{"formula": "Ag-Pd-Sn compound Ag5PdSn2", "sg": "Pmm2, No. 25", "xc": "DFT (PBEsol)", "cell length a [Å]": 4.695, "lattice constant b [Å]": 5.797, "c [Å]": 5.187, "volumetric mass density [g/cm³]": 10.39, "mean nearest-neighbour distance [Å]": 2.848, "mean interatomic distance between palladium and its 12 nearest neighbouring atoms [Å]": 2.915}
{"formula": "Th-Ga compound ThGa2", "sg": "I4_1/amd, No. 141", "case": "In incorporated on the Ga sublattice (In(Ga)), +1.6% (001) epitaxial strain, dopant fraction 1/20", "xc": "DFT (PBEsol)", "cell length a [Å]": 4.278, "c [Å]": 14.53, "mean distance between the dopant and its 3 nearest neighbours [Å]": 2.543, "lattice volume change on a per-atom basis [%]": 0.722}